First-principles data

Within r2SCAN, polar orthorhombic (Pca21) ZrO2 with Si on 6.25% of the cation sites and uncompensated vacancies on 1.56% of the O sites (stress-free, one quasi-random Zr30Si2O63 cell, uniform polarization reversal with oxygen crossing the cation planes, through Pbcm) (remark: the same calculation in r2SCAN+rVV10 missed its lab check; real films switch at far lower fields) is found to have a homogeneous-switching coercive field from the path's steepest slope, forward of 31.7 MV/cm and an intrinsic coercive field for backward switching, from the steepest slope of the energy path of 18.3 MV/cm.
the rutile modification of TiO<sub>2</sub> ((110) film strained 25% of the way to the lattice of MoO2, space group Imma, the ideal rutile cell's axes a ≤ b, single domain at 0 K and fixed strain) was studied in PBEsol (remark: the same calculation in r2SCAN+rVV10 missed its lab check; undoped rutile TiO2 comes out much too soft), where its out-of-plane ε<sub>r</sub> between E = −1 and +1 MV/cm equals 155, its out-of-plane ΔP at 1 MV/cm equals 13.62 μC cm⁻² and its energy stored per unit volume at a through-thickness field of 1 MV/cm equals 6.18 J/cm³.
O vacancy near the amorphous Al<sub>2</sub>O<sub>3</sub>/amorphous SiO<sub>2</sub> interface (5.9 Å deep in the a-SiO<sub>2</sub> layer measured from interface 1, bonded to 2 Si) was studied in HISS (remark: one site in one model; not converged with the cell's size; the same calculation in HSE06 missed its lab check), where its E<sub>t</sub> − E<sub>v</sub> (+2/+1), a-Al<sub>2</sub>O<sub>3</sub> equals 2.99 eV, its E<sub>t</sub> − E<sub>v</sub> (+1/0), a-Al<sub>2</sub>O<sub>3</sub> equals 3.26 eV and its E<sub>t</sub> − E<sub>v</sub> (0/-1), a-Al<sub>2</sub>O<sub>3</sub> equals 6.28 eV.
the gas-phase reaction Co(EtCp)2 + H2O → Co(EtCp)(OH) + EtCpH was studied in ωB97M(2)//PBE0-D3(BJ) (remark: not checked against measurements; the saddle lies below the separated products; far from the other functionals; a ground state's spin is unsure; the products need a change of spin; the barrier from the reactants' complex may be much higher), where its enthalpy of activation at 298 K (one step, relative to separated reactants) equals 161.9 kJ/mol.